Calculated properties

Task: estimate the MEAM (force field) result for AgCu (space group R-3m).
Answer: frequency of the lowest Γ-point optical mode (negative values denote imaginary frequencies) 129.3 1/cm

Task: estimate the r²SCAN result for Cr3Pt7 (space group C2/m).
Answer: calculated density 17.08 g/cm3, average nearest-neighbor distance 2.688 Å, lattice parameter along the a axis 14.09 Å, unit-cell edge length b 3.918 Å, c 5.479 Å and angle between the a and c axes of the conventional cell 102.0 °

Q: What does PET-MAD-S 1.6 (machine-learned potential) give for Al5InN6 (space group P2/m)?
A: The heat of formation is -1.12 eV atom⁻¹.

Q: What does SevenNet-l3i5 (machine-learned potential) give for Ge4Ni3Sr2Zn (space group P-4m2)?
A: The isotropic shear modulus μ (Hill approximation) is 25.61 GPa, the E_VRH is 69.14 GPa, the c11 is 110.7 GPa, the c12 is 43.06 GPa, the c13 is 69.34 GPa and the c33 is 113.4 GPa.

Q: What does r²SCAN give for ilmenite-type O3SiZn (+1% (10-10) biaxial strain) (remark: doubtful)?
A: The harmonic average of the effective mass of holes over crystal directions is 1.991 mₑ.

Task: estimate the r2SCAN+SOC result for CrInPt2 (space group P4/mmm) (-1.2% (001) biaxial strain).
Answer: maximum site-projected spin moment 3.734 μB and maximum absolute site-resolved orbital moment m_orb 0.034 μB

Q: What does r2SCAN+D3(BJ) give for C3F6 (space group P-1) (at 4 GPa)?
A: The lattice parameter along the a axis is 5.512 Å, the unit-cell edge length b is 5.840 Å, the c is 6.014 Å, the calculated density is 2.692 g/cm3, the average nearest-neighbor distance is 1.323 Å and the minimum first-shell distance around F is 1.299 Å.

Task: estimate the optB86b-vdW+U result for As2PdU (space group P4/nmm).
Answer: magnetic moment per atom 0.30 μB per atom

Task: estimate the DFT-LDA result for Al3Sb2As (space group Cmcm) (+2.4% uniaxial strain along [001]).
Answer: computed bandgap 0.00 eV

Q: What does GGA-PBEsol give for Pt2CoAl4 (space group P4/mmm) (remark: without LO-TO splitting)?
A: The highest Γ-point phonon frequency is 371 1/cm.

Q: What does HSE give for Co3CuTaTi (space group R3m) ([0001] axis strained by +2.4%, remaining dimensions unchanged)?
A: The mean density of states in a window of roughly ±0.2 eV centred on EF is 0.612 states/eV per atom, the energy difference ΔE with respect to the unstrained lattice is 8.766 meV/atom and the uniaxial stress (tension positive) is 9.001 GPa.

Task: estimate the r²SCAN result for Pb7Se3Te4 (space group R3m).
Answer: lattice parameter along the a axis 4.513 Å, c 77.31 Å, calculated density 8.028 g/cm3 and average nearest-neighbor distance 3.170 Å